Computed values

compound; space group; case; method; remark; defect formation energy [eV]
MgAgCl3; R-3, #148; neutral Ag vacancy defect, relative to the pure elements, supercell of 40 atoms; r2SCAN+D4; -; 1.18
TaW3S7Se; Cm; neutral W interstitial, 24-atom cell, from the pure elements; r2SCAN meta-GGA; doubtful: it includes the strain energy of another functional's geometry; 1.72